{"formula": "polar o-phase of ZrO₂ (Pca2₁)", "case": "(101) film, +3% biaxial strain, homogeneous switching via Pbcm with O crossing the cation planes", "xc": "r2SCAN+rVV10", "remark": "not checked against measurements", "barrier height for polarization switching [meV per formula unit]": 177.5, "P_sp (half the switching charge along c) [μC cm⁻²]": 74.5, "spontaneous polarisation normal to the film surface, P_s,⊥ [μC cm⁻²]": 52.2}
{"formula": "polar Pca2₁ phase of Hf₀.₅Zr₀.₅O₂ with 6.25 cat.% Sr and 12.5 cat.% Ta", "case": "zero external stress, one special quasi-random Hf₁₃Zr₁₃Ta₄Sr₂O₆₄ cell, domain-wall-free switching with interchange of the spacer and polar layers", "xc": "HSE06 on r2SCAN+rVV10 geometries", "remark": "not checked against measurements; may be too low, as this method's own top may lie elsewhere; another path to the same state is lower", "barrier height for polarization switching [meV per formula unit]": 17.9}
{"formula": "polar orthorhombic (Pca21) Hf0.5Zr0.5O2 with Zn on 3.12% of the cation sites and compensating vacancies on 1.56% of the O sites", "case": "(111) film at 0% biaxial strain, one quasi-random Zr16Hf15ZnO63 cell, lowest unconstrained path found for polarization reversal in 32 formula units", "xc": "DFT (r2SCAN)", "remark": "not checked against measurements", "barrier height for polarization switching [meV per formula unit]": 39.2}
{"formula": "wurtzite Al0.75Sc0.25N with O on 6.25% of the anion sites and compensating vacancies on 2.08% of the cation sites", "case": "(0001) film at +3% biaxial strain, one quasi-random Al35Sc12N45O3 cell, uniform polarization reversal through the layered hexagonal structure", "xc": "r2SCAN+rVV10", "remark": "not checked against measurements", "barrier height for polarization switching [meV per formula unit]": 108.7, "energy of the switched state referenced to the as-built state, dopants staying on the same sites [meV per formula unit]": 8.5}